Calculations on interstitial C in β-Si3N4 (space group P63/m) (charge -2, on the N site with 3 Si at 1.73 to 1.74 Å) with r²SCAN (remark: such values missed their lab check) yield an initial-state N 1s binding-energy shift from the perfect crystal (one atom 3.4 Å from the defect's centre, the lower in value of 2 sorts there) of -1.29 eV, an initial-state N 1s binding-energy shift from the perfect crystal (one atom 3.4 Å from the defect's centre, the higher in value of 2 sorts there) of -0.76 eV, an initial-state N 1s binding-energy shift from the perfect crystal (one atom 3.5 Å from the defect's centre) of -0.71 eV and an initial-state N 1s binding-energy shift from the perfect crystal (one atom 4.3 Å from the defect's centre) of -1.46 eV.

Calculations on V_Ga in wurtzite GaN (space group P63mc) (net charge -3 e) with r²SCAN (remark: such values missed their lab check) yield an initial-state N 1s binding-energy shift from the perfect crystal (mean over 3 atoms 2.1 Å from the defect's centre) of -2.59 eV and an initial-state N 1s binding-energy shift from the perfect crystal (one atom 2.2 Å from the defect's centre) of -2.55 eV.

Calculations on interstitial O in wurtzite AlN (space group P63mc) (charge 0) with r²SCAN (remark: such values missed their lab check) yield an initial-state N 1s binding-energy shift from the perfect crystal (one atom 1.5 Å from the defect's centre) of 1.22 eV, an initial-state N 1s binding-energy shift from the perfect crystal (one atom 2.4 Å from the defect's centre) of -0.41 eV, an initial-state N 1s binding-energy shift from the perfect crystal (mean over 2 atoms 2.7 Å from the defect's centre) of -0.10 eV, an initial-state N 1s binding-energy shift from the perfect crystal (mean over 2 atoms 2.9 Å from the defect's centre) of 0.02 eV, an initial-state N 1s binding-energy shift from the perfect crystal (mean over 2 atoms 3.2 Å from the defect's centre) of 0.15 eV and an initial-state N 1s binding-energy shift from the perfect crystal (one atom 3.5 Å from the defect's centre) of -0.19 eV.